Simulation summary

HSE06 gives Cd2ZnO3 [Cmc21] (carriers: electrons) a HSE06 electron effective mass along the lightest direction of 0.19 m₀, a m_e* (HSE06, heaviest direction) of 0.21 m₀, an assured HSE06 electron DOS effective mass of 0.19 m₀, an n-type Fermi surface complexity factor N_v*K* from HSE06 of 0.9, an assured HSE06 conduction-band complexity factor of 0.9 and a minimum vertical separation between the two lowest conduction bands near the CBM (HSE06, up to 5 eV) of 4.41 eV. HSE06 gives ZnAlAsSe [R3m] (carriers: electrons) a HSE06 electron effective mass along the lightest direction of 0.14 m₀, a m_e* (HSE06, heaviest direction) of 0.16 m₀, an assured HSE06 electron DOS effective mass of 0.14 m₀, an n-type Fermi surface complexity factor N_v*K* from HSE06 of 0.9, an assured HSE06 conduction-band complexity factor of 0.9 and a minimum same-k energy spacing from the lowest conduction band to the next near the conduction band minimum in HSE06 of 0.83 eV. HSE06 predicts that Ca7CdNb16O32 [Cm] (carriers: electrons) has a HSE06 electron effective mass along the lightest direction of 2.86 m₀, a m_e* (HSE06, heaviest direction) of 5.13 m₀, an assured HSE06 electron DOS effective mass of 2.95 m₀, an n-type Fermi surface complexity factor N_v*K* from HSE06 of 1, an assured HSE06 conduction-band complexity factor of 1 and a minimum same-k energy spacing from the lowest conduction band to the next near the conduction band minimum in HSE06 of 0.55 eV. HSE06 gives HfGeO4 [I4_1/a] (carriers: electrons) a HSE06 electron effective mass along the lightest direction of 0.65 m₀, a m_e* (HSE06, heaviest direction) of 2.11 m₀, an assured HSE06 electron DOS effective mass of 2.44 m₀, an n-type Fermi surface complexity factor N_v*K* from HSE06 of 4.9, an assured HSE06 conduction-band complexity factor of 4.9 and a minimum same-k energy spacing from the lowest conduction band to the next near the conduction band minimum in HSE06 of 0.61 eV. HSE06 gives In3AsTe3 [Cm] (carriers: both) a HSE06 electron effective mass along the lightest direction of 0.08 m₀, a m_e* (HSE06, heaviest direction) of 0.11 m₀, an assured HSE06 electron DOS effective mass of 0.09 m₀, an n-type Fermi surface complexity factor N_v*K* from HSE06 of 0.8, an assured HSE06 conduction-band complexity factor of 0.8 and a minimum same-k energy spacing from the lowest conduction band to the next near the conduction band minimum in HSE06 of 0.92 eV. HSE06 gives MgZnSnO4 [P4_322] (carriers: electrons) a HSE06 electron effective mass along the lightest direction of 0.31 m₀, a m_e* (HSE06, heaviest direction) of 0.32 m₀, an assured HSE06 electron DOS effective mass of 0.30 m₀, an n-type Fermi surface complexity factor N_v*K* from HSE06 of 1, an assured HSE06 conduction-band complexity factor of 1 and a minimum same-k energy spacing from the lowest conduction band to the next near the conduction band minimum in HSE06 of 2.43 eV. HSE06 gives AgZnInSe3 [C222_1] (carriers: both) a HSE06 electron effective mass along the lightest direction of 0.12 m₀, a m_e* (HSE06, heaviest direction) of 0.12 m₀, an assured HSE06 electron DOS effective mass of 0.11 m₀, an n-type Fermi surface complexity factor N_v*K* from HSE06 of 0.9, an assured HSE06 conduction-band complexity factor of 0.9 and a minimum same-k energy spacing from the lowest conduction band to the next near the conduction band minimum in HSE06 of 2.14 eV. HSE06 gives In2Se2S [I4_1md] (carriers: electrons) a HSE06 electron effective mass along the lightest direction of 0.25 m₀, a m_e* (HSE06, heaviest direction) of 0.25 m₀, an assured HSE06 electron DOS effective mass of 0.25 m₀, an n-type Fermi surface complexity factor N_v*K* from HSE06 of 1, an assured HSE06 conduction-band complexity factor of 1 and a minimum same-k energy spacing from the lowest conduction band to the next near the conduction band minimum in HSE06 of 0.92 eV. HSE06 gives HgCdO2 [C2/m] (carriers: both) a HSE06 electron effective mass along the lightest direction of 0.24 m₀, a m_e* (HSE06, heaviest direction) of 0.59 m₀, an assured HSE06 electron DOS effective mass of 0.39 m₀, an n-type Fermi surface complexity factor N_v*K* from HSE06 of 1.1, an assured HSE06 conduction-band complexity factor of 1.1 and a minimum vertical separation between the two lowest conduction bands near the CBM (HSE06, up to 5 eV) of 3.94 eV. HSE06 predicts that wurtsalt ZnZrN2 (carriers: electrons) has a HSE06 electron effective mass along the lightest direction of 0.84 m₀, a m_e* (HSE06, heaviest direction) of 3.65 m₀, an assured HSE06 electron DOS effective mass of 4.70 m₀, an n-type Fermi surface complexity factor N_v*K* from HSE06 of 14.1, an assured HSE06 conduction-band complexity factor of 10.1 and a minimum same-k energy spacing from the lowest conduction band to the next near the conduction band minimum in HSE06 of 1.63 eV. HSE06 gives In2TeSe2 [I4_1md] (carriers: electrons) a HSE06 electron effective mass along the lightest direction of 0.21 m₀, a m_e* (HSE06, heaviest direction) of 0.22 m₀, an assured HSE06 electron DOS effective mass of 0.20 m₀, an n-type Fermi surface complexity factor N_v*K* from HSE06 of 0.9, an assured HSE06 conduction-band complexity factor of 0.9 and a minimum same-k energy spacing from the lowest conduction band to the next near the conduction band minimum in HSE06 of 0.49 eV.